Simulation summary

formula  case  functional  effective coordination number of Ba  mean bond length of Ba [Å]  effective coordination number of Zr  mean bond length of Zr [Å]  effective coordination number of O  mean bond length of O [Å]
polar Pca2₁ phase of ZrO2 with 3.12 cat.% Ba and compensating vacancies on 1.56% of O sites  (111) film at +2% biaxial strain, one quasi-random Zr31BaO63 cell  r2SCAN+rVV10  7.0  2.613  6.5  2.150  3.3  2.151